DFT results

- SrCaAg4Al4 in Imma: BEEF-vdW density of states within about 0.4 eV of the Fermi level 0.510 states/eV per atom
- SnZn8Cu4 in C2/m, neutral Sn-on-Cu antisite, 26 atoms per supercell: HSE06 hybrid DFT density of states within about 0.4 eV of the Fermi level 0.262 states/eV per atom
- Hf2TiSe4Te2, neutral Se vacancy (site 2 of 4) in a sheet, 27-atom cell: optB88-vdW density of states within about 0.4 eV of the Fermi level 0.526 states/eV per atom
- AlTi6As2 in P31m, neutral Al-on-As antisite, 27 atoms per supercell: HISS density of states within about 0.4 eV of the Fermi level 0.431 states/eV per atom
- TiAl3 in R-3m, neutral Ti vacancy, 36-atom cell: r2SCAN meta-GGA density of states within about 0.4 eV of the Fermi level 0.502 states/eV per atom
- Sc3MgS in Pm-3m, Mn at the Mg position, 1 out of 8: HISS (remark: doubtful) density of states within about 0.4 eV of the Fermi level 0.533 states/eV per atom, spin polarisation near the Fermi level 3.17 %, net spin moment of the cell 1.939 μB, largest spin moment on one atom 4.946 μB
- MnScAsO in P4/nmm, neutral O vacancy defect, 32 atoms per supercell: r2SCAN meta-GGA density of states within about 0.4 eV of the Fermi level 0.472 states/eV per atom, spin polarisation near the Fermi level 2.30 %, largest spin moment on one atom 3.644 μB
- Ta3Ru in Pm-3n, Zr substituting for Ta, 1 in 24: r2SCAN-L density of states within about 0.4 eV of the Fermi level 0.653 states/eV per atom
- Sc5S7 in C2/m, neutral S vacancy defect (site 4 of 4), 36 atoms per supercell: r2SCAN meta-GGA density of states within about 0.4 eV of the Fermi level 0.309 states/eV per atom
- Ga6CuPd5 in C2/m: r2SCAN meta-GGA density of states within about 0.4 eV of the Fermi level 0.287 states/eV per atom
- Al3Mo5 in C2/c: BEEF-vdW density of states within about 0.4 eV of the Fermi level 0.610 states/eV per atom
- Pt9Fe2Sc in P4/mmm: HSE06 hybrid DFT (remark: not the ground state) density of states within about 0.4 eV of the Fermi level 0.360 states/eV per atom, spin polarisation near the Fermi level -6.40 %, shear modulus (Hill average) 109.9 GPa, Young's modulus (Hill average) 285.8 GPa, elastic constant C11 337.4 GPa, elastic constant C12 189.7 GPa